DFT results

SevenNet-0 (machine-learned potential) gives a Pb atom occupying a Ga lattice site (site 2 of 2) in ordered Ga<sub>0.6</sub>Al<sub>0.4</sub>N (I-4m2) (on 1 of 15 sublattice sites) a substitution energy of 3.77 eV.